Computed values

GaP(110) slab, otherwise clean, reaction H2(g) + CH3* → H* + CH4(g) (exchange with a surface group; the molecule's H atom bonds to the surface group's C atom, and the rest of the molecule stays on the surface) at a surface Ga atom, H* on a neighboring P, 1.25 nm² periodic cell by HSE06-D3(BJ)//r²SCAN+rVV10 (remark: not checked against measurements) -> ΔE_TS (vs. separated reactants) 1.23 eV, E(TS) − E(adsorbed products) 1.47 eV
densified form of amorphous SiO2, reaction Si-O + H2 → Si-H + H-O of one molecule with one Si-O bond, for one 1.65 Å Si–O bond selected for low product energy, attacked Si coordinated by 4 O, leaving O by 2 Si, Si–O–Si angle 124° by rev-vdW-DF2 on r²SCAN+rVV10 geometries (remark: barely checked against measurements; the glass is a bond-switching model; probably about 0.2 eV too low, to judge by coupled cluster on molecules) -> E_TS (vs. free gas + empty glass) 2.12 eV, barrier to reaction from the molecule's energetically most favourable state beside the bond 1.88 eV
SiBCN (amorphous, 8 at% H, model formula Si28B24N54C8H10), reaction B-C + CH3OH → B-OCH3 + H-C of one molecule with one B-C bond, local environment of one bond selected as typical: 1.6 Å long, 2 N and 1 C on the attacked B, 2 B and 2 Si on the outgoing C, whose other bonds lie at 92°, 118° and 121° to it by rev-vdW-DF2 on r²SCAN+rVV10 geometries (remark: barely checked against measurements; the glass is a bond-switching model; this glass's gap and easiest reactions may be those of defects; probably about 0.2 eV too low, to judge by coupled cluster on molecules) -> E_TS (vs. free gas + empty glass) 2.47 eV
amorphous HfSiO4, reaction Hf-O + CH3OH → Hf-OCH3 + H-O of one molecule with one Hf-O bond, at one 1.98 Å bond picked for a low transition state, with the attacked Hf bonded to 6 O, and the leaving O to 1 Si and 1 Hf at an angle of 142° to the bond by PBE0-D3(BJ) on r²SCAN+rVV10 geometries (remark: barely checked against measurements; a learned potential made the glass; other bonds change too; probably about 0.2 eV too low, to judge by coupled cluster on molecules; the search is unsure in glasses with a metal; the attacked bond doesn't fully break; a higher saddle may lie on the way) -> E_TS (vs. free gas + empty glass) -0.43 eV, barrier to reaction from the molecule's energetically most favourable state beside the bond 0.39 eV
p-OSG (SiCOH) with 2 CH3 per 3 Si (cell composition Si27C18O45H54), reaction Si-O + H2S → Si-SH + H-O of one molecule with one Si-O bond, lowest identified by screening such bonds by rev-vdW-DF2 on r²SCAN+rVV10 geometries (remark: barely checked against measurements; the glass is a bond-switching model; probably about 0.2 eV too low, to judge by coupled cluster on molecules) -> E_TS (vs. free gas + empty glass) 1.34 eV
GeSe (amorphous), reaction Ge-Se + NH3 → Ge-NH2 + H-Se of one molecule with one Ge-Se bond, mean of representative bonds, n = 3 by r²SCAN+rVV10 (remark: barely checked against measurements; a learned potential made the glass; probably about 0.2 eV too low, to judge by coupled cluster on molecules; many such bonds gave no path; at some sites the attacked bond doesn't fully break; a higher saddle may lie on the way; at some sites a higher saddle may lie on the way) -> E_TS (vs. free gas + empty glass) 1.68 eV
Hf2Si2O5N2 (amorphous), reaction Hf-N + H2 → Hf-H + H-N of one molecule with one Hf-N bond, for cleavage of one typical Hf–N bond of length 2.22 Å, Hf center bound to 3 O and 4 N, departing N bound to 4 Hf, angles at N of 94°, 112° and 113° to the bond by r²SCAN on r²SCAN+rVV10 geometries (remark: barely checked against measurements; a learned potential made the glass; other bonds change too; probably about 0.2 eV too low, to judge by coupled cluster on molecules; the search is unsure in glasses with a metal; the attacked bond doesn't fully break; includes a lasting rearrangement of the glass) -> E_TS (vs. free gas + empty glass) 1.77 eV
Na2Si2O5 (amorphous), reaction Na-O + H2 → Na-H + H-O of one molecule with one Na-O bond, at one 2.41 Å bond picked for a low transition state, with the attacked Na bonded to 4 O, and the leaving O to 1 Si and 4 Na at angles of 76°, 89°, 112° and 137° to the bond by PBE0-D3(BJ) on r²SCAN+rVV10 geometries (remark: barely checked against measurements; a learned potential made the glass; other bonds change too; probably about 0.2 eV too low, to judge by coupled cluster on molecules; the search is unsure in glasses with a metal) -> E_TS (vs. free gas + empty glass) 1.33 eV
GeS2 (amorphous), reaction Ge-S + H2S → Ge-SH + H-S of one molecule with one Ge-S bond, attack on the Ge of an GeS3 unit at one 2.15 Å bond chosen for a low saddle point, leaving S shared by 2 Ge with a bridging angle of 105° by r²SCAN+rVV10 (remark: barely checked against measurements; a learned potential made the glass; probably about 0.2 eV too low, to judge by coupled cluster on molecules; the attacked bond doesn't fully break) -> E_TS (vs. free gas + empty glass) -0.30 eV, barrier to reaction from the molecule's energetically most favourable state beside the bond 0.82 eV
borosilicate glass with an atomic ratio B:Si = 4:15 (modeled as Si30B8O72), reaction B-O + HCl → B-Cl + H-O of one molecule with one B-O bond, for one 1.37 Å B–O bond selected for low product energy, attacked B coordinated by 3 O, leaving O by 2 B, B–O–B angle 130° by r²SCAN on r²SCAN+rVV10 geometries (remark: barely checked against measurements; the glass is a bond-switching model; probably about 0.2 eV too low, to judge by coupled cluster on molecules) -> E_TS (vs. free gas + empty glass) 0.79 eV, barrier to reaction from the molecule's energetically most favourable state beside the bond 1.00 eV
Si36O75H6 model of amorphous SiO2 with a 1:6 OH-to-Si ratio, reaction Si-O + H2S → Si-SH + H-O of one molecule with one Si-O bond, scission of a representative 1.61 Å bond, with 4 O around the attacked silicon and 2 Si subtending 156° at the leaving oxygen by PBE0-D3(BJ) on r²SCAN+rVV10 geometries (remark: barely checked against measurements; the glass is a bond-switching model; probably about 0.2 eV too low, to judge by coupled cluster on molecules) -> E_TS (vs. free gas + empty glass) 2.28 eV, barrier to reaction from the molecule's energetically most favourable state beside the bond 2.48 eV
Si(100)-(2×1), with one Cl on each dimer atom, etch step (*Si)2SiCl2 + Br(g) → (*Si)SiBrCl2 + *Si• (Br• breaking the Si-Si back bond; once the site has reacted with 1 Cl2), 1.18 nm² cell by rev-vdW-DF2//r²SCAN+rVV10 (remark: r2SCAN+rVV10 missed its lab check on barriers; includes the strain of a crowded layer; semilocal DFT tends to lower or remove radicals' barriers; the path was followed in a higher electronic state; without the halogen atom's spin-orbit coupling) -> ΔE_TS (relative to the separated reactants) -0.34 eV
NH2/NH-terminated a-Si3N4 (4.3 NH2 nm⁻², 4.3 NH nm⁻²), etch step (*N)2SiF2 + HCl(g) → (*N)SiClF2 + *NH (HCl breaking the Si-N back bond; once the site has reacted with 1 HF), Si site with initial bond lengths Si-F 1.59, 1.60 Å and Si-N 1.71, 1.73 Å, breaking the 1.71 Å bond, 1.16 nm² cell by rev-vdW-DF2//r²SCAN+rVV10 (remark: r2SCAN+rVV10 missed its lab check on barriers; a higher saddle may lie on the way; its edge-sharing tetrahedra may be unusually reactive; one patch of a glass that a learned potential made; one site of one small amorphous model; the saddle covers only a later part of the step; the saddle may be that of another motion; the surface is metastable, as it has a lower form) -> ΔE_TS vs. isolated reactants 0.52 eV
GeSe2 (amorphous), reaction Se-Se + H2S → Se-SH + H-Se of one molecule with one Se-Se bond, lowest identified by screening such bonds by r²SCAN on r²SCAN+rVV10 geometries (remark: barely checked against measurements; a learned potential made the glass; probably about 0.2 eV too low, to judge by coupled cluster on molecules; a higher saddle may lie on the way) -> E_TS (vs. free gas + empty glass) 1.01 eV
amorphous As2Se3, reaction Se-Se + H2 → Se-H + H-Se of one molecule with one Se-Se bond, at one 2.37 Å bond picked as typical, with the attacked Se bonded to 1 Se and 1 As, and the leaving Se to 1 Se and 1 As at an angle of 101° to the bond by rev-vdW-DF2 on r²SCAN+rVV10 geometries (remark: barely checked against measurements; a learned potential made the glass; other bonds change too; probably about 0.2 eV too low, to judge by coupled cluster on molecules) -> E_TS (vs. free gas + empty glass) 1.50 eV, barrier to reaction from the molecule's energetically most favourable state beside the bond 1.45 eV
Nb2O5 (amorphous), reaction Nb-O + NH3 → Nb-NH2 + H-O of one molecule with one Nb-O bond, scission of a representative 2 Å bond, with 6 O around the attacked niobium and 2 Nb subtending 148° at the leaving oxygen by rev-vdW-DF2 on r²SCAN+rVV10 geometries (remark: barely checked against measurements; a learned potential made the glass; other bonds change too; probably about 0.2 eV too low, to judge by coupled cluster on molecules; the search is unsure in glasses with a metal; the attacked bond doesn't fully break) -> E_TS (vs. free gas + empty glass) 1.49 eV
SiOCN (amorphous, 11 at% H, model formula Si40O40N18C10H14), reaction Si-O + CH3OH → Si-OCH3 + H-O of one molecule with one Si-O bond, one representative site, d(Si–O) = 1.6 Å, ∠Si–O–Si = 120°, attacked Si bound to 3 O + 1 C, leaving O to 2 Si by PBE0-D3(BJ) on r²SCAN+rVV10 geometries (remark: barely checked against measurements; the glass is a bond-switching model; probably about 0.2 eV too low, to judge by coupled cluster on molecules; the attacked bond doesn't fully break; a higher saddle may lie on the way) -> E_TS (vs. free gas + empty glass) 2.27 eV, barrier to reaction from the molecule's energetically most favourable state beside the bond 3.07 eV
amorphous BN with sp² bonding, reaction B-N + HBr → B-Br + H-N of one molecule with one B-N bond, attack on B bonded to 3 N, cleaving one typical 1.48 Å bond to N that links 3 B, at 105° and 108° to that bond by rev-vdW-DF2 on r²SCAN+rVV10 geometries (remark: barely checked against measurements; the glass is a bond-switching model; probably about 0.2 eV too low, to judge by coupled cluster on molecules; the highest of 3 saddles) -> E_TS (vs. free gas + empty glass) 2.07 eV, barrier to reaction from the molecule's energetically most favourable state beside the bond 2.06 eV
hydrogenated amorphous Si network (H12Si108) in which 10% of the atoms are H, reaction Si-Si + H2S → Si-SH + H-Si of one molecule with one Si-Si bond, representative site, bond length 2.41 Å, first shell of attacked Si: 4 Si, first shell of leaving Si: 4 Si at 90°, 107°, 118° to the bond by r²SCAN on r²SCAN+rVV10 geometries (remark: barely checked against measurements; a learned potential made the glass; some cells of the glass have a lower form; probably about 0.2 eV too low, to judge by coupled cluster on molecules) -> E_TS (vs. free gas + empty glass) 1.92 eV
fluorinated (111)-oriented slab of bixbyite In2O3 with 3.4 × 10¹⁴ fluorine atoms per cm², ligand transfer F* + SiCl3(CH3) → Cl* + SiFCl2(CH3), which hands Cl to a top In atom (originally bonded to 3 O and 3 F), in-plane supercell area: 1.78 nm2 by rev-vdW-DF2//r²SCAN+rVV10 (remark: r2SCAN+rVV10 missed its lab check on barriers) -> ΔE_TS (relative to the separated reactants) 0.49 eV, reverse reaction barrier with the products still adsorbed 1.77 eV
non-crystalline SiC hydrogenated to 42 at.% H (cell formula Si40C44H60), reaction Si-C + HBr → Si-Br + H-C of one molecule with one Si-C bond, at one typical 1.88 Å bond of the attacked SiC4 unit, leaving-group C attached to 2 H and 2 Si, its other bonds at 107°, 108° and 111° to this one by PBE0-D3(BJ) on r²SCAN+rVV10 geometries (remark: barely checked against measurements; the glass is a bond-switching model; probably about 0.2 eV too low, to judge by coupled cluster on molecules; a higher saddle may lie on the way) -> E_TS (vs. free gas + empty glass) 1.90 eV, barrier to reaction from the molecule's energetically most favourable state beside the bond 2.27 eV
hydrogenated amorphous silicon carbonitride (SiCN:H) with 21% H (modelled as Si46N32C26H28), reaction Si-C + H2 → Si-H + H-C of one molecule with one Si-C bond, at one 1.9 Å bond picked for a low product, with the attacked Si bonded to 2 N and 2 C, and the leaving C to 3 Si at angles of 110° and 117° to the bond by rev-vdW-DF2 on r²SCAN+rVV10 geometries (remark: barely checked against measurements; the glass is a bond-switching model; other bonds change too; this glass's gap and easiest reactions may be those of defects; probably about 0.2 eV too low, to judge by coupled cluster on molecules) -> E_TS (vs. free gas + empty glass) 2.42 eV, barrier to reaction from the molecule's energetically most favourable state beside the bond 1.63 eV
La2Si2O7 (amorphous), reaction La-O + CH3OH → La-OCH3 + H-O of one molecule with one La-O bond, one scissile bond of 2.16 Å chosen for a low-energy transition state and product, 6 O around the attacked La, 3 La around the leaving O at 127° and 138° to the scissile bond by r²SCAN on r²SCAN+rVV10 geometries (remark: barely checked against measurements; a learned potential made the glass; other bonds change too; probably about 0.2 eV too low, to judge by coupled cluster on molecules; the search is unsure in glasses with a metal; the attacked bond doesn't fully break) -> E_TS (vs. free gas + empty glass) 0.17 eV
OSG (SiCOH) with one methyl group per Si atom (modeled as Si22C22O33H66), reaction Si-CH3 + CH3OH → Si-OCH3 + CH4 of one molecule with one Si-CH3 bond, mean of representative bonds, n = 3 by PBE0-D3(BJ) on r²SCAN+rVV10 geometries (remark: barely checked against measurements; the glass is a bond-switching model; probably about 0.2 eV too low, to judge by coupled cluster on molecules) -> E_TS (vs. free gas + empty glass) 2.03 eV, barrier to reaction from the molecule's energetically most favourable state beside the bond 2.17 eV
hydroxylated β-Ga2O3(010) (5.8 terminal OH nm⁻², 5.8 bridging OH nm⁻²), reaction O-H* + SiCl4 → O-SiCl3* + HCl (first ligand exchange), computational cell spanning 1.37 nm^2 by HSE06-D3(BJ)//r²SCAN+rVV10 (remark: r2SCAN+rVV10 missed its lab check on barriers; a higher saddle may lie on the way) -> ΔE_TS (vs. separated reactants) -0.35 eV, E_b,rev from an intermediate state 1.08 eV
amorphous silicon nitride with excess silicon and 13 at.% incorporated H (SiN:H, simulated as Si52N56H16), reaction Si-Si + NH3 → Si-NH2 + H-Si of one molecule with one Si-Si bond, at one 2.6 Å Si–Si bond selected for a low-lying TS, attacked centre linked to 2 N and 2 Si, leaving centre to 1 N and 3 Si with its back bonds at 109°, 112° and 126° to that bond by r²SCAN+rVV10 (remark: barely checked against measurements; the glass is a bond-switching model; probably about 0.2 eV too low, to judge by coupled cluster on molecules; a higher saddle may lie on the way) -> E_TS (vs. free gas + empty glass) 0.47 eV, barrier to reaction from the molecule's energetically most favourable state beside the bond 1.07 eV
Ge(100)-(2×1):I with one I on each dimer atom, etch step (*Ge)2(*GeI)GeI + Br(g) → (*Ge)2GeIBr + *GeI• (Br• breaking the Ge-Ge dimer bond), in-plane supercell area: 1.28 nm2 by HSE06-D3(BJ)//r²SCAN+rVV10 (remark: this method missed its lab check on barriers; its electronic state is in doubt; semilocal DFT tends to lower or remove radicals' barriers; the etchant has already bound at the start; the saddle may be that of another motion; without the halogen atom's spin-orbit coupling) -> ΔE_TS (relative to the separated reactants) -0.59 eV
CH2-bridged OSG (SiCOH) with CH2 at 25% of the bridging sites (modeled as Si32C16O48H32), reaction Si-C + CH3OH → Si-OCH3 + H-C of one molecule with one Si-C bond, lowest identified by screening such bonds by r²SCAN+rVV10 (remark: barely checked against measurements; the glass is a bond-switching model; probably about 0.2 eV too low, to judge by coupled cluster on molecules) -> E_TS (vs. free gas + empty glass) 1.23 eV
GaN(0001), with OH on three in four of the top Ga atoms and H2O on the rest, reaction O-H* + AlMe3 → O-AlMe2* + CH4 (first ligand exchange), 1.05 nm² cell by rev-vdW-DF2//r²SCAN+rVV10 (remark: r2SCAN+rVV10 missed its lab check on barriers; the polar slab has an unscreened field) -> energy of the transition state above the separated reactants -0.79 eV, reverse activation barrier measured from the adsorbed final state 1.98 eV
amorphous TiSi2O6, reaction Si-O + NH3 → Si-NH2 + H-O of one molecule with one Si-O bond, mean over 3 typical bonds by PBE0-D3(BJ) on r²SCAN+rVV10 geometries (remark: barely checked against measurements; a learned potential made the glass; probably about 0.2 eV too low, to judge by coupled cluster on molecules; the search is unsure in glasses with a metal; at some sites the attacked bond doesn't fully break; at some sites it includes a lasting rearrangement of the glass) -> E_TS (vs. free gas + empty glass) 1.83 eV
CaMgSi2O6 (amorphous), reaction Ca-O + HF → Ca-F + H-O of one molecule with one Ca-O bond, calcium–oxygen bond of 2.36 Å taken as representative, attacked calcium with 6 O neighbours, leaving oxygen bonded to 1 Si, 1 Mg and 1 Ca at 104° and 129° to the bond by PBE0-D3(BJ) on r²SCAN+rVV10 geometries (remark: barely checked against measurements; a learned potential made the glass; other bonds change too; probably about 0.2 eV too low, to judge by coupled cluster on molecules; the search is unsure in glasses with a metal; the attacked bond doesn't fully break) -> E_TS (vs. free gas + empty glass) 0.29 eV, barrier to reaction from the molecule's energetically most favourable state beside the bond 0.82 eV
hydroxylated anatase TiO2(001), with 4.7 terminal OH per nm², reaction O-Ti(NMe2)3* + O3 → O-Ti(NMe2)2(NMeCH2-OOOH)* (oxidant's insertion; following O-H* + Ti(NMe2)4 → O-Ti(NMe2)3* + HNMe2; the grafted Ti is bonded to one O of the surface), 1.28 nm² cell by rev-vdW-DF2//r²SCAN+rVV10 (remark: not checked against measurements; its electronic state is in doubt; one determinant describes ozone poorly; the starting surface has a lower form) -> energy of the transition state above the separated reactants -0.61 eV, reverse activation energy 1.50 eV